Computed values

RPBE on rescaled r²SCAN geometries gives a freestanding 0.46 nm thick membrane with (111) surface orientation, made of cubic wolfram (space group Im-3m) (thickness of 5 atomic planes) (remark: this method missed its lab check on elements' work functions) a WF of 3.84 eV.
rev-vdW-DF2//r²SCAN+rVV10 predicts that the clean Ni(111) surface after uptake of 6.4 Cl atoms/nm² (0.62 nm² supercell) (remark: its electronic state is in doubt; r2SCAN+rVV10 missed its lab check on level shifts) has a φ of 5.34 eV and a shift in work function (ΔΦ) caused by the surface modification of 0.00 eV.